Simulation summary

MACE-MPA-0 (machine-learned potential) gives AlTiIrTa (space group F$\bar{4}$3m) (remark: not the ground state) a Hill shear modulus of 56.41 GPa, a VRH-averaged elastic modulus E of 155.9 GPa, a C11 of 267.8 GPa, a C12 of 195.4 GPa, a C44 of 75.99 GPa and a Poisson's ratio (Hill) of 0.382.

PET-MAD-S 1.6+D3(BJ) (machine-learned potential) predicts that LaHCl$_{2}$ (space group R3m) has a Hill shear modulus of 16.51 GPa, a VRH-averaged elastic modulus E of 40.31 GPa, a C11 of 87.29 GPa, a C12 of 16.17 GPa, a C13 of 8.83 GPa and a C33 of 21.80 GPa.

DFT (PBEsol) gives Mg$_{2}$Sr$_{3}$As$_{4}$ (space group C2/m) a Hill shear modulus of 29.57 GPa, a VRH-averaged elastic modulus E of 73.11 GPa, a highest Γ-point phonon frequency of the simulation cell of 278.8 cm⁻¹, a Poisson's ratio (Hill) of 0.236, a longitudinal wave velocity of the polycrystalline aggregate of 4.428 km/s and a transverse sound velocity v$_{t}$ of the polycrystalline aggregate of 2.602 km/s.

PET-MAD-S 1.6 (machine-learned potential) predicts that ordered Cs$_{0.5}$Rb$_{0.5}$LiHgTe$_{2}$ (space group Cmm2) has a Hill shear modulus of 7.18 GPa, a VRH-averaged elastic modulus E of 18.50 GPa, a highest Γ-point phonon frequency of the simulation cell of 300.8 cm⁻¹, a Poisson's ratio (Hill) of 0.289, a longitudinal wave velocity of the polycrystalline aggregate of 2.142 km/s and a transverse sound velocity v$_{t}$ of the polycrystalline aggregate of 1.167 km/s.

SevenNet-l3i5 (machine-learned potential) gives GaCu$_{2}$Ti (space group P4/mmm) a Hill shear modulus of 40.55 GPa, a VRH-averaged elastic modulus E of 110.0 GPa, a C11 of 176.6 GPa, a C12 of 118.3 GPa, a C13 of 104.6 GPa and a C33 of 146.9 GPa.

PET-MAD-S 1.6 (machine-learned potential) predicts that chalcopyrite ZnSiN$_{2}$ has a Hill shear modulus of 121.2 GPa, a VRH-averaged elastic modulus E of 303.8 GPa, a C11 of 311.0 GPa, a C12 of 145.8 GPa, a C13 of 160.8 GPa and a C33 of 290.3 GPa.

SevenNet-l3i5 (machine-learned potential) gives CrTa$_{5}$ (space group P4/mmm) a Hill shear modulus of 26.34 GPa, a VRH-averaged elastic modulus E of 75.78 GPa, a C11 of 257.1 GPa, a C12 of 180.2 GPa, a C13 of 178.5 GPa and a C33 of 254.6 GPa.

PET-OMat-S (machine-learned potential) gives LaNi4Ge (space group Cmmm) a Hill shear modulus of 49.03 GPa, a VRH-averaged elastic modulus E of 130.5 GPa, a Poisson's ratio (Hill) of 0.330, a longitudinal wave velocity of the polycrystalline aggregate of 4.817 km/s, a transverse sound velocity v$_{t}$ of the polycrystalline aggregate of 2.424 km/s and a Debye temperature from elastic constants of 329.6 K.

PET-MAD-S 1.6 (machine-learned potential) gives ScYN$_{2}$ (space group R3m) a Hill shear modulus of 133.8 GPa, a VRH-averaged elastic modulus E of 315.6 GPa, a C11 of 333.8 GPa, a C12 of 78.20 GPa, a C13 of 73.48 GPa and a C33 of 357.9 GPa.

PET-OMAD-S (machine-learned potential) gives GaIn$_{2}$YN$_{4}$ (space group Pmm2) a Hill shear modulus of 45.40 GPa, a VRH-averaged elastic modulus E of 122.2 GPa, a Poisson's ratio (Hill) of 0.345, a longitudinal wave velocity of the polycrystalline aggregate of 5.577 km/s, a transverse sound velocity v$_{t}$ of the polycrystalline aggregate of 2.710 km/s and a Debye temperature from elastic constants of 368.3 K.

DFT (PBEsol) predicts that Sr2SH2 (space group I4/mmm) has a Hill shear modulus of 23.73 GPa, a VRH-averaged elastic modulus E of 61.03 GPa, a C11 of 112.4 GPa, a C12 of 11.95 GPa and a C13 of 22.01 GPa.

DFT (PBEsol) gives Li$_{2}$SiF$_{6}$ (space group P$\bar{3}$1m) a Hill shear modulus of 41.61 GPa, a VRH-averaged elastic modulus E of 102.8 GPa, a C11 of 114.0 GPa, a C12 of 32.78 GPa and a C13 of 33.53 GPa.

DFT (r2SCAN) predicts that chalcopyrite CuGaTe2 (space group I-42d) has a Hill shear modulus of 28.00 GPa, a VRH-averaged elastic modulus E of 71.70 GPa, a C11 of 78.83 GPa, a C12 of 42.52 GPa, a C13 of 42.29 GPa and a C33 of 77.63 GPa. When it is measured, the Young's modulus is 60.4 GPa (chalcopyrite, ultrasound).

PET-OMAD-S (machine-learned potential) gives BiAuCaBa (space group F$\bar{4}$3m) a Hill shear modulus of 9.79 GPa, a VRH-averaged elastic modulus E of 27.10 GPa, a C11 of 74.30 GPa, a C12 of 21.37 GPa, a C44 of 4.27 GPa and a Poisson's ratio (Hill) of 0.384.

SevenNet-l3i5 (machine-learned potential) predicts that La6ZnGaIn4 (space group I4/mmm) has a Hill shear modulus of 8.96 GPa, a VRH-averaged elastic modulus E of 25.16 GPa, a highest Γ-point phonon frequency of the simulation cell of 104.7 cm⁻¹, a Poisson's ratio (Hill) of 0.404, a longitudinal wave velocity of the polycrystalline aggregate of 2.887 km/s and a transverse sound velocity v$_{t}$ of the polycrystalline aggregate of 1.157 km/s.

PET-OMat-S (machine-learned potential) gives InGe$_{2}$NbO$_{8}$ (space group I$\bar{4}$m2) a Hill shear modulus of 70.17 GPa, a VRH-averaged elastic modulus E of 187.1 GPa, a C11 of 312.0 GPa, a C12 of 79.78 GPa, a C13 of 133.1 GPa and a C33 of 393.8 GPa.

hybrid DFT (HSE06) gives LiPdSr$_{2}$N (space group P4/mmm) a Hill shear modulus of 31.93 GPa, a VRH-averaged elastic modulus E of 78.62 GPa, a C11 of 116.3 GPa, a C12 of 28.72 GPa, a C13 of 18.20 GPa and a C33 of 83.49 GPa.

DFT (PBEsol) predicts that Rb3Cr3TeS5 (space group Cm) has a Hill shear modulus of 29.77 GPa, a VRH-averaged elastic modulus E of 75.20 GPa, a highest Γ-point phonon frequency of the simulation cell of 311.0 cm⁻¹, a maximum atom-resolved spin moment of 2.866 μ_B, an alloy formation enthalpy from the R3m parent compounds RbCrS$_{2}$ and RbCrTe$_{2}$ of 36.42 meV atom⁻¹ and a Poisson's ratio (Hill) of 0.263.

DFT (PBEsol) predicts that MgAs$_{2}$P$_{2}$ (space group P2$_{1}$/c) has a Hill shear modulus of 30.58 GPa, a VRH-averaged elastic modulus E of 77.06 GPa, a highest Γ-point phonon frequency of the simulation cell of 414.3 cm⁻¹, an alloy formation enthalpy from the P21/c parent compounds MgP$_{4}$ and MgAs$_{4}$ of 33.69 meV atom⁻¹, a Poisson's ratio (Hill) of 0.260 and a longitudinal wave velocity of the polycrystalline aggregate of 5.050 km/s.

MACE-MPA-0 (machine-learned potential) predicts that MnSb$_{2}$ (space group I4/mcm) has a Hill shear modulus of 25.89 GPa, a VRH-averaged elastic modulus E of 66.23 GPa, a C11 of 95.37 GPa, a C12 of 29.77 GPa, a C13 of 28.06 GPa and a C33 of 87.19 GPa.

PET-OMAD-S (machine-learned potential) predicts that Mg3Sr (space group Fm-3m) has a Hill shear modulus of 12.72 GPa, a VRH-averaged elastic modulus E of 33.03 GPa, a C11 of 35.01 GPa, a C12 of 23.46 GPa, a C44 of 21.43 GPa and a Poisson's ratio (Hill) of 0.298.

PET-OMat-S (machine-learned potential) predicts that Mn4Al3Si (space group P4/mmm) has a Hill shear modulus of 57.61 GPa, a VRH-averaged elastic modulus E of 153.7 GPa, a C11 of 185.0 GPa, a C12 of 145.9 GPa, a C13 of 138.0 GPa and a C33 of 174.9 GPa.

DFT (PBEsol) predicts that RbB$_{3}$S$_{5}$ (space group P1) has a Hill shear modulus of 10.76 GPa, a VRH-averaged elastic modulus E of 27.82 GPa, a Poisson's ratio (Hill) of 0.293, a longitudinal wave velocity of the polycrystalline aggregate of 3.928 km/s and a transverse sound velocity v$_{t}$ of the polycrystalline aggregate of 2.126 km/s.

PET-OMAD-S (machine-learned potential) predicts that GaBa$_{3}$O (space group Pm$\bar{3}$m) has a Hill shear modulus of 18.50 GPa, a VRH-averaged elastic modulus E of 47.16 GPa, a C11 of 62.17 GPa, a C12 of 21.20 GPa, a C44 of 17.29 GPa and a Poisson's ratio (Hill) of 0.275.